{"formula": "Al₂O₃/SiO₂ gate stack on Si(001)", "case": "Si dangling bond (backed by two Si and one O) (charge 0; spin moment 1 μB; 0.5 Å into the Si from the Si/SiO2 interface at the channel's lower face; nearest its centre are Si at 0.0 Å, O at 1.7 Å and Si at 2.3 Å) in a stack", "xc": "PBEsol on HSE06 geometries", "remark": "atoms' shifts narrowly missed their lab check; one small model of the interface", "initial-state ΔBE(O 1s) due to the defect (avg. of 2 atoms, 4.0 Å from defect center) [eV]": -0.01, "change in initial-state Si 2p binding energy caused by the defect at one atom 4.1 Å from its centre [eV]": 0.02}
{"formula": "polar o-HfO₂ with 3.12% of the cations replaced by C", "case": "zero stress, one Hf₃₁CO₆₄ SQS supercell, best unconstrained minimum-energy path found for switching 32 f.u.", "xc": "HSE06 on r2SCAN+rVV10 geometries", "remark": "not checked against measurements", "polarisation switching barrier [meV per formula unit]": 82.7}
{"formula": "first intermediate along the reaction coordinate for breaking the Si-N bond of Si(NH₂)₂F-NHSiH₃ (a cluster representing silicon nitride) with NH₂O⁻ in aqueous medium", "case": "3 further explicit waters, etchant at 1 mol/L, associative path; at this point: adduct", "xc": "B3LYP-D4/C-PCM", "silicon–nitrogen separation along the bond to the leaving group [angstrom]": 1.754, "new-bond length d(Si–O) [angstrom]": 1.775, "∠(new bond, bond to LG) [°]": 95}
{"formula": "Cl substituting for Si at the Σ9 (221)[1-10] symmetric tilt grain boundary in fluorite CoSi2", "case": "solute coverage 0.79 atoms/nm²", "xc": "r2SCAN + Landauer transport", "remark": "this method missed its lab check on pure metals' clean boundaries; may not be converged", "Δγ_GB (specific resistance change from the clean GB) [fΩ m²]": -0.030, "area-specific resistance [fΩ m²]": 1.95, "mean reflection coefficient for electrons [%]": 61.3, "Landauer conductance per unit area [×10¹⁵ S/m²]": 0.3141}